Calculated properties

Q: What does r2SCAN+rVV10 give for tetragonal AuCsI3 perovskite (space group I4/mmm, #139)?
A: The density ρ is 5.83 g/cm^3, the energy relative to competing phases is -48 meV per atom and the energy of cohesion is 2.61 eV/atom.

Q: What does DFT (r2SCAN) give for PbPd6Se2 (space group I4mm, #107)?
A: The V/N is 18.2 Å^3/atom.